Calculated properties

We ran r2SCAN+U on Sr2NiO3Cl (space group P4/nmm) and found that its volume is 15 Å³/atom.

We ran r2SCAN+U on trigonal Br6NaPuRb (space group P-31c) and found that its volume is 40 Å³/atom.

We ran r2SCAN+rVV10 on monoclinic I2RhTh2 (space group C2/m) and found that its volume is 33 Å³/atom.

We ran r²SCAN on tetragonal NbPtV2 (space group P42/mmc) and found that its volume is 15 Å³/atom.